methylated amorphous SiO$_{2}$ with 2.8 × 10¹⁴ Si-CH$_{3}$/cm² and 1.4 × 10¹⁴ OH/cm² (SiOCH model), reaction O-H* + Ru(dmpd)2 → O-Ru(dmpd)* + Hdmpd (Ru(dmpd)2 = bis(2,4-dimethylpentadienyl)ruthenium) at a full inhibitor layer of (dimethylamino)trimethylsilane (bound by SiMe3(NMe2) + H* → SiC3H9* + C2H7N; 0.7 per nm²), cell footprint 1.45 nm², gas pressure set to 10 Pa
functional: transition-state theory on r2SCAN+rVV10
remark: not checked against measurements; one patch of a glass that a learned potential made; the slab may have a lower form; with estimated vibrations
Arrhenius activation energy of the reaction from the adsorbed state at 250 °C: 1.53 eV
log10(ν / s⁻¹) of the reaction out of the adsorbed state at 250 °C: 13.9
log10 of the surface reaction rate constant relative to the adsorbed state, k in s⁻¹, T = 250 °C: -0.8
log10 of the reverse rate constant in s⁻¹ at 250 °C: 7.7
Arrhenius activation energy for desorption of the gaseous product at 250 °C: 0.90 eV
base-10 logarithm of the Arrhenius A factor for release of the gaseous product from the surface, in s⁻¹, at 250 °C: 19.9